Calculated properties

r2SCAN+rVV10 and r2SCAN predicts that InSe₃ in P1, no. 1 (remark: signs depend on the cell's orientation) has an e11 of 0.46 C/m², an e12 of -0.18 C/m², an e13 of -0.17 C/m², an e14 of 0.04 C/m², an e15 of -0.05 C/m² and an e16 of -0.07 C/m².

HSE06 + SOC gives β-indium monoselenide an intrinsic thermopower at 600 K with a scattering rate proportional to the density of states of -962 μV/K and an intrinsic thermopower at 900 K with a scattering rate proportional to the density of states of -653 μV/K.

r2SCAN meta-GGA predicts that dicalcium aluminate in Fmmm, no. 69 has a calculated Eg^dir of 4.18 eV.

r2SCAN + SOC predicts that n-type carriers in potassium carbodiimide in C2/m, no. 12 has a Seebeck coefficient (1e+18 cm⁻³ doping, 900 K) of -592 μV/K, a Seebeck coefficient (1e+19 cm⁻³ doping, 900 K) of -394 μV/K, a Seebeck coefficient (1e+20 cm⁻³ doping, 900 K) of -204 μV/K and a Seebeck coefficient (1e+21 cm⁻³ doping, 900 K) of -65 μV/K.

HSE06 + SOC gives hole carriers in Au₃CsSe₂ in P-3m1, no. 164 a Seebeck coefficient (1e+18 cm⁻³ doping, 600 K) of 578 μV/K, a Seebeck coefficient (1e+19 cm⁻³ doping, 600 K) of 382 μV/K, a Seebeck coefficient (1e+20 cm⁻³ doping, 600 K) of 199 μV/K and a Seebeck coefficient (1e+21 cm⁻³ doping, 600 K) of 65 μV/K.

r2SCAN meta-GGA gives CaHfO₆Y₂ in R3, no. 146 a second-order elastic constant C15 of 7.3 GPa.

r2SCAN+U predicts that B₂CoO₆Sn in R-3, no. 148 has a 298 K rms displacement ⟨u_c²⟩^(1/2) of oxygen atoms of 0.083 Å and a √⟨u_⊥c²⟩ of O at 298 K of 0.067 Å.

r2SCAN meta-GGA gives Sr4CaF10 in I4/m a mean Sr on-site force constant of 140 N/m, a mean Ca on-site force constant of 113 N/m and a mean F on-site force constant of 77 N/m.

HSE06 + SOC predicts that holes in MoCoB in Pnma has a Seebeck coefficient (1e+18 cm⁻³ doping, 900 K) of 8 μV/K, a Seebeck coefficient (1e+19 cm⁻³ doping, 900 K) of 8 μV/K, a Seebeck coefficient (1e+20 cm⁻³ doping, 900 K) of 9 μV/K and a Seebeck coefficient (1e+21 cm⁻³ doping, 900 K) of 20 μV/K.

r2SCAN meta-GGA gives KLa₂O₆Ta in C2/m, no. 12 (T = 300 K) a median mean free path of heat carriers of 35 nm, a thermal-conductivity-weighted median phonon group velocity of 2.5 km s⁻¹ and a median τ of heat-carrying phonons of 12 ps.

HSE06 hybrid DFT gives Bi₂MgTe₄ in R-3m, no. 166 a high-frequency dielectric constant of 14.1, a n of 3.75, an optical anisotropy Δn of 0.650, a below-gap reflectance of 0.335 and an electronic polarizability volume of 44.8 Å³ per formula unit.

r2SCAN + SOC gives RhSbSe in P2₁3, no. 198 (remark: The undoped crystal's own electrons and holes change the coefficient by 10 μV/K or more up to 10¹⁹ per cm³ at 900 K, and the second set's often at heavier doping and lower temperature too. Those values hang on the gap, and on giving electrons and holes the same relaxation time. r2SCAN usually makes a gap too narrow. HSE06 gives these bands a gap of 1.13 eV) a ratio of electrical conductivity to relaxation time at 600 K without doping of 0.0072 ×10¹⁸ per Ω m s and a ratio of electrical conductivity to relaxation time at 900 K without doping of 0.18 ×10¹⁸ per Ω m s.